Calculations on Na2B3C3 in P-62m, no. 189 with r2SCAN meta-GGA yield a net magnetization of 0.00 Bohr magnetons per atom.
With DFT (PBEsol), we obtain for RbPtTl4Se2 in P4/mmm, no. 123 a net magnetization of 0.00 Bohr magnetons per atom.
Calculations on SrTlPb in P6_3/mmc, no. 194 with r2SCAN meta-GGA yield a net magnetization of 0.00 Bohr magnetons per atom.
With vdW-DF-cx, we obtain for Pb2Ta3S6 in R3m, no. 160 a net magnetization of 0.00 Bohr magnetons per atom.
Calculations on TaRh2B2 in Imm2, no. 44 with r2SCAN meta-GGA yield a net magnetization of 0.00 Bohr magnetons per atom.
Calculations on AgCdAsO4 in Fdd2, no. 43 with r2SCAN meta-GGA yield a net magnetization of 0.00 Bohr magnetons per atom.
Calculations on Sr3BiO in Pm-3m, no. 221 with DFT (PBE) yield a net magnetization of 0.00 Bohr magnetons per atom.
With r2SCAN meta-GGA, we obtain for RuIrInSn3 in Pmm2 a net magnetization of 0.00 Bohr magnetons per atom.
Calculations on CsCl3 in R-3m with r2SCAN+rVV10 yield a net magnetization of 0.00 Bohr magnetons per atom.
Calculations on MgPb2H in P4/nmm, no. 129 with r2SCAN meta-GGA yield a net magnetization of 0.00 Bohr magnetons per atom.
Calculations on Li2HgI4 in I-4 with HSE06 hybrid DFT yield a net magnetization of 0.00 Bohr magnetons per atom.
With DFT (PBEsol), we obtain for Mg2Pt in I4/mcm, no. 140 a net magnetization of 0.00 Bohr magnetons per atom.